DFT results

## Sr₃NbTi₂O₉ [Cmmm, no. 65]
PBEsol+DMFT results
highest long-lived on-site d-electron moment in the paramagnetic (PM) phase: 0.273 Bohr magnetons
maximum instantaneous local moment of a d shell: 1.461 Bohr magnetons